We ran r²SCAN on Y<sub>2</sub>O<sub>3</sub> (yttrium sesquioxide) (P4<sub>2</sub>/nnm) and found that its energy relative to the P42/mcm structure is 140.7 meV/atom.